DFT (LDA) predicts that the (11-20) surface of GaAl3P2As2 (P3m1) (3.9 Å film) has an ionization potential of 5.86 eV.
hybrid DFT (HSE06) gives the (100) Cs$_{2}$AuH$_{5}$ surface (I4mm) (thickness t = 15.5 Å) an ionization potential of 3.61 eV.
HISS gives the (010) Li$_{4}$CuNCl$_{2}$ surface (Immm) (thickness t = 14.7 Å) an ionization potential of 2.43 eV.
r2SCAN+SOC gives the (100) surface of AgPbSeF (P4/nmm) (12.3 Å film) an ionization potential of 5.02 eV.
TASK predicts that a two-dimensional (2D) nanosheet of AuGaTe$_{2}$ (Ibam) (layer number N = 1) has an ionization potential of 5.49 eV.
HISS gives a film with its surfaces parallel to the (110) planes of Cs$_{2}$LiFeCl$_{6}$ (t ≈ 14 Å, outermost Cl atoms replaced with Br) an ionization potential of 7.25 eV.
DFT-PBEsol gives the (110) Pb$_{2}$CdSnTe$_{4}$ surface (P4mm) (thickness t = 6.3 Å) an ionization potential of 4.26 eV.
vdW-DF-cx predicts that the (11$\bar{2}$0) BaTiF$_{6}$ surface (R$\bar{3}$m) (thickness t = 7.4 Å) has an ionization potential of 9.02 eV.
MS0 predicts that a two-dimensional (2D) nanosheet of MgSn$_{4}$ZnO$_{6}$ (Cm) (layer number N = 1) (remark: doubtful) has an ionization potential of 5.30 eV.
WC predicts that a sheet of Pt2SSe3 (remark: doubtful) has an ionization potential of 6.11 eV.
HSEsol predicts that the (100) Li$_{2}$TlMnBr$_{6}$ surface (P$\bar{1}$) (thickness t = 10.4 Å) (remark: doubtful: the cells may differ in a second way, such as a distortion that only some of them made, so their differences needn't come from the stated change) has an ionization potential of 7.40 eV.
r2SCAN+D3(BJ)-ATM gives the (010) LuYO$_{4}$ surface (Cm) (thickness t = 7.3 Å) an ionization potential of 4.45 eV.
DFT-PBEsol gives the (11$\bar{2}$0) La$_{2}$ZnCrO$_{6}$ surface (R$\bar{3}$) (thickness t = 11.1 Å) an ionization potential of 4.60 eV.
DFT (LDA) predicts that the (010) CdGeN$_{2}$ surface (Pna2$_{1}$) (thickness t = 13.7 Å) has an ionization potential of 6.03 eV.
N12-SX predicts that the (11-20) surface of InAl3As3Sb (P3m1) (6.2 Å film) has an ionization potential of 5.41 eV.
r2SCAN+D3(BJ) predicts that a sheet of In2TeSe (Cm) (1 layer) (remark: doubtful) has an ionization potential of 5.53 eV.